{"formula": "LiHf2N3", "sg": "Cmcm", "xc": "PBE", "density ρ [g cm⁻³]": 8.33, "E_coh [eV atom⁻¹]": 6.52}
{"formula": "scandium nitride Sc2N", "sg": "No. 166", "xc": "r2SCAN", "density ρ [g cm⁻³]": 3.59, "E_hull (compound itself excluded from the hull) [meV/atom]": 52, "Fermi-level density of states [per eV per atom]": 0.75}
{"formula": "lanthanum nickel nitride La4NiN4", "sg": "No. 139", "case": "element: Ni", "xc": "r2SCAN", "average screening-induced shift of the nickel 2p3/2 level [eV]": -0.04}
{"formula": "tantalum disulphide", "sg": "No. 12", "xc": "optB86b-vdW", "ΔEf [eV atom⁻¹]": -1.11, "experimental value": "TaS2 (phase not stated): formation enthalpy -1.22 eV/atom (298 K)"}
{"formula": "dipotassium hexafluoronickelate", "sg": "No. 225", "xc": "r2SCAN", "high-frequency dielectric constant ε∞": 2.35}
{"formula": "Mg2PBr", "sg": "No. 156", "xc": "r2SCAN+rVV10", "ΔEf [eV atom⁻¹]": -1.11}
{"formula": "magnesium beryllium bromide MgBe2Br6", "sg": "No. 25", "xc": "r2SCAN+rVV10", "minimum optical vibrational frequency [1/cm]": 28, "top of the phonon spectrum at Γ with the LO–TO correction applied [1/cm]": 582, "total width Δω of the hyperbolic spectral ranges [1/cm]": 230}
{"formula": "lanthanum lutetium germanide La3Lu2Ge3", "sg": "No. 193", "xc": "r2SCAN", "cell volume per atom [Å^3/atom]": 27.3}
{"formula": "YIrSe3", "sg": "Cmcm", "xc": "r2SCAN", "maximum zone-center phonon frequency without the nonanalytic correction [1/cm]": 240}
{"formula": "CsCl-type indium monobismuthide", "xc": "r2SCAN+rVV10", "ΔEf [eV atom⁻¹]": 0.09}
{"formula": "Tl2TeS2", "sg": "No. 36", "xc": "HSE06 with spin-orbit coupling", "minimum direct gap minus fundamental gap from HSE06 with spin-orbit coupling [eV]": 0.30, "Eg(HSE06) − Eg(HSE06+SOC) [eV]": 0.11}
{"formula": "ZnSbAsO6", "sg": "No. 149", "xc": "HSE06", "ΔEf [eV atom⁻¹]": -1.33}